Simulation summary

trinickel silicide (Ni3Si) [Pm-3n] / r2SCAN / enthalpy of formation -0.25 eV/atom; vs experiment: Ni3Si (Pm-3m): formation enthalpy -149 kJ/mol (298 K)
NiIrB [P21/m] / r2SCAN / enthalpy of formation -0.19 eV/atom
K3DyAs2S8 [C2/c] / HSE06+D3 / enthalpy of formation -1.07 eV/atom
SiSb [C2/m] / r²SCAN+D4 / enthalpy of formation 0.10 eV/atom
LiHf3N4 [I4/mmm] / r2SCAN / enthalpy of formation -1.84 eV/atom
Sc3SbTe3 [I4132] / r²SCAN+rVV10 / enthalpy of formation -1.34 eV/atom
TmNi3Ga2 [P6/mmm] / r2SCAN / enthalpy of formation -0.57 eV/atom
Li3Mg8Ag [C2/m] / r2SCAN / enthalpy of formation -0.09 eV/atom
Cu2ZnSiTe2Se2 [P1] / r2SCAN / enthalpy of formation -0.35 eV/atom
HfZn [Pm-3m] / r2SCAN / enthalpy of formation -0.23 eV/atom
copper monofluorophosphate (CuPO3F) [P-1] / HSE06+D3 / enthalpy of formation -1.92 eV/atom
Ga3AlN4 [Pmn21] / HSE06 / enthalpy of formation -0.80 eV/atom
BaNb2O6 [Pbam] / r²SCANh / enthalpy of formation -3.14 eV/atom
Ni3(O2)4 [R-3] / r2SCAN / enthalpy of formation -0.56 eV/atom
Nb4Ru [R-3m] / r2SCAN / enthalpy of formation -0.20 eV/atom
Sc2GeTe [R-3m] / r2SCAN / enthalpy of formation -1.18 eV/atom
Zr8Sn4CN3 [P-3m1] / PBEsol / enthalpy of formation -1.17 eV/atom
HfTi2O6 [P42/mnm] / r2SCAN / enthalpy of formation -3.47 eV/atom
Fe2CoB2 [Cmmm] / r2SCAN / enthalpy of formation -0.18 eV/atom
Ca4HfN4 [P-1] / r2SCAN / enthalpy of formation -1.36 eV/atom
In3AsS3 [Cm] / HSEsol / enthalpy of formation -0.54 eV/atom
Y2Ag3 [I4/mmm] / r2SCAN / enthalpy of formation -0.30 eV/atom
Li2Pt2Sn [P-1] / r²SCAN+rVV10 / enthalpy of formation -0.62 eV/atom
Na2HgS2 [Pbca] / r²SCAN+rVV10 / enthalpy of formation -0.92 eV/atom